First-principles data

[r2SCAN+rVV10] Ta2WMo2O14 (space group P-1): formation enthalpy = -2.50 eV atom⁻¹
[r2SCAN meta-GGA] Na2BiCu4O8 (space group I4/mmm): bulk elastic modulus = 104 GPa